Simulation summary

## dinickel silicide (space group Pmmn)
r²SCAN results
ε″ (interband, 3 eV): 9.4
ε″ (interband, 5 eV): 11

## RhRuMnSb (space group F-43m)
r²SCAN results
ε″ (interband, 3 eV): 14
ε″ (interband, 5 eV): 11

## Bi<sub>2</sub>Ag<sub>2</sub>Ba (space group P2<sub>1</sub>/m)
r2SCAN+rVV10 results
ε″ (interband, 0.5 eV): 32
ε″ (interband, 0.75 eV): 24
ε″ (interband, 1 eV): 13
ε″ (interband, 1.25 eV): 8.0
ε″ (interband, 1.5 eV): 8.7
ε″ (interband, 2 eV): 15

## Al<sub>3</sub>CuPt<sub>4</sub>Y<sub>2</sub> (space group P-4m2)
r²SCAN results
ε″ (interband, 0.5 eV): 96
ε″ (interband, 0.75 eV): 56
ε″ (interband, 1 eV): 37
ε″ (interband, 1.25 eV): 26
ε″ (interband, 1.5 eV): 24
ε″ (interband, 2 eV): 14